When orthorhombic ZnGeN₂ in No. 46 (at a pressure of 20 GPa) is calculated with MS2, the DOS within ~0.2 eV of E_F is 0.031 states/eV per atom.